{"compound": "bare ruthenium(0001)", "system": "reaction RuCpEt(CO)2 → Ru(C5H5)Et(CO)* + CO* (RuCpEt(CO)2 = dicarbonyl(cyclopentadienyl)(ethyl)ruthenium) at a full inhibitor layer of acetylacetone (enol) (bound by Hacac → C5H7O2* + ½ H2; 2.5 per nm²), less one molecule per cell,, 1.57 nm² supercell", "method": "r2SCAN+rVV10", "QTAIM charge of the reacting C atom at the transition state [e]": 0.36}
{"compound": "OH-terminated amorphous SiO2 (4.1 OH nm⁻²)", "system": "reaction O-H* + BuCN → O-(BuCN·H)* (BuCN = pentanenitrile), 1.45 nm² supercell", "method": "r2SCAN+rVV10", "remark": "one patch of a glass that a learned potential made; the slab has a lower form", "QTAIM charge of the reacting C atom at the transition state [e]": 1.07, "QTAIM charge of the reacting N atom at the transition state [e]": -1.41}
{"compound": "bare TiN(100)", "system": "reaction GaMe3 → C3H8Ga* + H* (by C-H scission, on the surface's metal atoms; GaMe3 = trimethylgallium), 1.16 nm² cell", "method": "r2SCAN+rVV10", "QTAIM charge of the reacting C atom at the transition state [e]": -0.73, "QTAIM charge of the reacting H atom at the transition state [e]": -0.25}
{"compound": "bare Pt(111)", "system": "reaction Hf(NMe2)4 → C8H23HfN4* + H* (by C-H scission; Hf(NMe2)4 = tetrakis(dimethylamido)hafnium) at a full inhibitor layer of 3-hexyne (bound by hexyne → C6H9* + ½ H2; 3.0 per nm²), 1.67 nm² cell", "method": "r2SCAN+rVV10", "QTAIM charge of the reacting C atom at the transition state [e]": 0.47, "QTAIM charge of the reacting H atom at the transition state [e]": -0.01}
{"compound": "adsorbate-free Rh(111)", "system": "reaction Me* + H* → CH4 (ligand's removal by adsorbed hydrogen; following CH4 → Me* + H*), 0.99 nm² surface cell", "method": "r2SCAN+rVV10", "remark": "r2SCAN+rVV10's magnetism here may be an artefact; the reference surface isn't in its lowest form", "q_B(reacting C, TS) [e]": -0.16, "q_B(reacting H, TS) [e]": 0.02}
{"compound": "bare molybdenum(110)", "system": "reaction Ru(EtCp)2 → C14H17Ru* + H* (by C-H scission; Ru(EtCp)2 = bis(ethylcyclopentadienyl)ruthenium) at a full inhibitor layer of 3-hexyne (bound by hexyne → C6H9* + ½ H2; 3.3 per nm²), 1.54 nm² supercell", "method": "r2SCAN+rVV10", "remark": "an unconfirmed saddle; the inhibitors move aside, over an unknown barrier", "QTAIM charge of the reacting C atom at the transition state [e]": -0.27, "QTAIM charge of the reacting H atom at the transition state [e]": -0.21}
{"compound": "H-passivated 4H-SiC(11-20)", "system": "reaction H* + H* → H2(g) (recombinative desorption) at two bonded surface atoms (Si-H and C-H), 1.07 nm² surface cell", "method": "r2SCAN+rVV10", "q_B(reacting C, TS) [e]": -2.71, "q_B(reacting Si, TS) [e]": 2.88}
{"compound": "bare copper(111)", "system": "reaction Ru(EtCp)2 → C14H17Ru* + H* (by C-H scission; Ru(EtCp)2 = bis(ethylcyclopentadienyl)ruthenium) at a full inhibitor layer of benzenethiol (bound by PhSH → C6H5S* + ½ H2; 5.4 per nm²), less one molecule per cell,, 1.48 nm² supercell", "method": "r2SCAN+rVV10", "remark": "an unconfirmed saddle; the inhibitors move aside, over an unknown barrier", "QTAIM charge of the reacting C atom at the transition state [e]": -0.16, "QTAIM charge of the reacting H atom at the transition state [e]": -0.14}
{"compound": "adsorbate-free Au(111)", "system": "etch step CHF3(g) → CHF2 (on 1 Au) + F (on 2 Au) (CHF3 breaking its C-F bond), 1.16 nm² surface cell", "method": "r2SCAN+rVV10", "remark": "a structure isn't fully relaxed", "Bader atomic charge of the reacting carbon atom in the transition-state structure [e]": 1.47, "Bader atomic charge of the reacting fluorine atom in the transition-state structure [e]": -0.64}
{"compound": "bare W(110)", "system": "reaction Mo(cht)(CO)3 → C10H7MoO3* + H* (by C-H scission; Mo(cht)(CO)3 = tricarbonyl(cycloheptatriene)molybdenum), 1.13 nm² cell", "method": "r2SCAN+rVV10", "QTAIM charge of the reacting C atom at the transition state [e]": -0.41, "QTAIM charge of the reacting H atom at the transition state [e]": -0.14}